Simulation summary

r²SCAN+rVV10 run on Tb-doped polar orthorhombic HfO2 (Pca2₁) with Tb on 12.5% of cation sites and charge-compensating vacancies on 3.12% of O sites, zero stress, single Hf28Tb4O62 SQS cell, homogeneous polarization switching with polar and spacer layers interchanged (remark: this method missed its lab check; real films switch at far lower fields) finished: forward-switching intrinsic Ec, from the steepest gradient of the energy–polarization path = 9.7 MV/cm, intrinsic coercive field for backward switching, from the steepest slope of the energy path = 2.9 MV/cm
r2SCAN run on Sr-doped polar orthorhombic Hf0.5Zr0.5O2 (Pca2₁) with Sr on 3.12% of cation sites and charge-compensating vacancies on 1.56% of O sites, ε = -3% (biaxial), (001) film, Zr16Hf15SrO63 SQS supercell, uniform P reversal along the tetragonal-mediated path (remark: the same calculation in r2SCAN+rVV10 missed its lab check; real films switch at far lower fields) finished: forward-switching intrinsic Ec, from the steepest gradient of the energy–polarization path = 11.6 MV/cm, intrinsic coercive field for backward switching, from the steepest slope of the energy path = 6.6 MV/cm
r²SCAN+rVV10 run on Sc/Mo co-substituted Pca2₁ Hf0.5Zr0.5O2 (Sc on 12.5% of cation sites, Mo on 6.25% of cation sites), zero stress, single Hf13Zr13Sc4Mo2O64 SQS cell, homogeneous polarization switching with polar and spacer layers interchanged (remark: this method missed its lab check; another path to the same state is lower; real films switch at far lower fields) finished: forward-switching intrinsic Ec, from the steepest gradient of the energy–polarization path = 10.9 MV/cm, intrinsic coercive field for backward switching, from the steepest slope of the energy path = 12.8 MV/cm
LDA run on Er-doped polar orthorhombic Hf0.5Zr0.5O2 (Pca2₁) with Er on 6.25% of cation sites and charge-compensating vacancies on 1.56% of O sites, ε = -2% (biaxial), (001) film, Hf15Zr15Er2O63 SQS supercell, uniform P reversal, spacer and polar layers trading places (remark: the same calculation in r2SCAN+rVV10 missed its lab check; real films switch at far lower fields) finished: forward-switching intrinsic Ec, from the steepest gradient of the energy–polarization path = 9.0 MV/cm, intrinsic coercive field for backward switching, from the steepest slope of the energy path = 7.3 MV/cm
LDA run on polar orthorhombic (Pca21) HfO2 with Y on 3.12% of the cation sites and V on 3.12% of the cation sites, stress-free, one quasi-random Hf30YVO64 cell, uniform polarization reversal with oxygen crossing the cation planes, through Pbcm (remark: the same calculation in r2SCAN+rVV10 missed its lab check; real films switch at far lower fields) finished: forward-switching intrinsic Ec, from the steepest gradient of the energy–polarization path = 17.8 MV/cm, intrinsic coercive field for backward switching, from the steepest slope of the energy path = 16.9 MV/cm
PBEsol run on GaN (wurtzite), Zn content 8.33% and Si content 8.33% of cation sites, (0001)-oriented film at +2% epitaxial strain, biaxial, one Ga40Zn4Si4N48 special quasirandom structure, uniform switching through the hexagonal layered (h-BN-type) phase (remark: the same calculation in r2SCAN+rVV10 missed its lab check; real films switch at far lower fields) finished: forward-switching intrinsic Ec, from the steepest gradient of the energy–polarization path = 35.5 MV/cm, intrinsic coercive field for backward switching, from the steepest slope of the energy path = 35.0 MV/cm
r²SCAN+rVV10 run on polar orthorhombic ZrO2 (space group Pca2₁), (011) thin film, 0% biaxial misfit strain, collective polarization reversal passing through the tetragonal structure (remark: this method missed its lab check; real films switch at far lower fields) finished: forward-switching intrinsic Ec, from the steepest gradient of the energy–polarization path = 10.7 MV/cm, intrinsic coercive field for backward switching, from the steepest slope of the energy path = 10.8 MV/cm
PBEsol run on polar orthorhombic (Pca21) ZrO2 with N on 3.12% of the anion sites and compensating vacancies on 1.56% of the O sites, Zr32O61N2 supercell of a (111) film at 0% biaxial strain, uniform switching path through Pbcm with oxygen crossing the cation planes (remark: the same calculation in r2SCAN+rVV10 missed its lab check; real films switch at far lower fields) finished: forward-switching intrinsic Ec, from the steepest gradient of the energy–polarization path = 15.9 MV/cm, intrinsic coercive field for backward switching, from the steepest slope of the energy path = 15.2 MV/cm
r2SCAN run on Er-doped polar orthorhombic HfO2 (Pca2₁) with Er on 6.25% of cation sites and charge-compensating vacancies on 1.56% of O sites, ε = +2% (biaxial), (111) film, Hf30Er2O63 SQS supercell, uniform P reversal, spacer and polar layers trading places (remark: the same calculation in r2SCAN+rVV10 missed its lab check; another path to the same state is lower; real films switch at far lower fields) finished: forward-switching intrinsic Ec, from the steepest gradient of the energy–polarization path = 12.0 MV/cm, intrinsic coercive field for backward switching, from the steepest slope of the energy path = 10.8 MV/cm
r2SCAN run on polar orthorhombic (Pca21) HfO2 with Ti on 12.5% of the cation sites, (001) film at -2% biaxial strain, one quasi-random Hf28Ti4O64 cell, uniform polarization reversal with the polar and spacer layers swapping roles (remark: the same calculation in r2SCAN+rVV10 missed its lab check; real films switch at far lower fields) finished: forward-switching intrinsic Ec, from the steepest gradient of the energy–polarization path = 18.3 MV/cm, intrinsic coercive field for backward switching, from the steepest slope of the energy path = 17.0 MV/cm
PBEsol run on polar Pca2₁ phase of HfO2 with 6.25 cat.% Sn, ε = 0% (biaxial), (111) film, Hf30Sn2O64 SQS supercell, uniform P reversal along the tetragonal-mediated path (remark: the same calculation in r2SCAN+rVV10 missed its lab check; real films switch at far lower fields) finished: forward-switching intrinsic Ec, from the steepest gradient of the energy–polarization path = 20.8 MV/cm, intrinsic coercive field for backward switching, from the steepest slope of the energy path = 19.6 MV/cm
r2SCAN run on polar Pca2₁ phase of ZrO2 with 12.5 cat.% Ti, ε = 0% (biaxial), (001) film, Zr28Ti4O64 SQS supercell, uniform P reversal, spacer and polar layers trading places (remark: the same calculation in r2SCAN+rVV10 missed its lab check; real films switch at far lower fields) finished: forward-switching intrinsic Ec, from the steepest gradient of the energy–polarization path = 5.9 MV/cm, intrinsic coercive field for backward switching, from the steepest slope of the energy path = 5.2 MV/cm
r²SCAN+rVV10 run on polar orthorhombic (Pca21) Hf0.5Zr0.5O2 with uncompensated vacancies on 1.56% of the O sites, (111) film at -2% biaxial strain, one quasi-random Hf16Zr16O63 cell, uniform polarization reversal with the polar and spacer layers swapping roles (remark: this method missed its lab check; real films switch at far lower fields) finished: forward-switching intrinsic Ec, from the steepest gradient of the energy–polarization path = 11.3 MV/cm, intrinsic coercive field for backward switching, from the steepest slope of the energy path = 8.7 MV/cm
PBEsol run on Zn-doped polar orthorhombic Hf0.5Zr0.5O2 (Pca2₁) with Zn on 3.12% of cation sites and charge-compensating vacancies on 1.56% of O sites, (001) thin film, in-plane biaxial strain 0%, one Zr16Hf15ZnO63 quasirandom supercell, homogeneous ferroelectric switching along the Pbcm path in which O²⁻ penetrates the cation planes (remark: the same calculation in r2SCAN+rVV10 missed its lab check; real films switch at far lower fields) finished: forward-switching intrinsic Ec, from the steepest gradient of the energy–polarization path = 15.9 MV/cm, intrinsic coercive field for backward switching, from the steepest slope of the energy path = 15.9 MV/cm
PBEsol run on polar orthorhombic (Pca21) HfO2 with Gd on 6.25% of the cation sites and compensating vacancies on 1.56% of the O sites, (001) film at -1% biaxial strain, one quasi-random Hf30Gd2O63 cell, uniform polarization reversal through the tetragonal structure (remark: the same calculation in r2SCAN+rVV10 missed its lab check; the tetragonal structure is distorted; real films switch at far lower fields) finished: forward-switching intrinsic Ec, from the steepest gradient of the energy–polarization path = 18.9 MV/cm, intrinsic coercive field for backward switching, from the steepest slope of the energy path = 9.8 MV/cm
r2SCAN run on Ba-doped polar orthorhombic HfO2 (Pca2₁) with Ba on 6.25% of cation sites and charge-compensating vacancies on 3.12% of O sites, (111) thin film, in-plane biaxial strain +2%, one Hf30Ba2O62 quasirandom supercell, homogeneous ferroelectric switching along the Pbcm path in which O²⁻ penetrates the cation planes (remark: the same calculation in r2SCAN+rVV10 missed its lab check; real films switch at far lower fields) finished: forward-switching intrinsic Ec, from the steepest gradient of the energy–polarization path = 16.3 MV/cm, intrinsic coercive field for backward switching, from the steepest slope of the energy path = 16.8 MV/cm